Rh(111) (clean surface), surface Rh atom (bonded to 9 Rh, and to Xe of the adsorbate; level with the adsorbate-free surface's top heavy atom) beside reacted XeF2 (split into Xe (on Rh) and 2 × F (on Rh)), at a coverage of 1.01/nm² by r²SCAN on r²SCAN+rVV10 geometries (remark: other products may be lower) -> net Bader charge of the rhodium atom in the ground state -0.01 e, Bader charge of Rh with the core hole (hole charge included) -0.12 e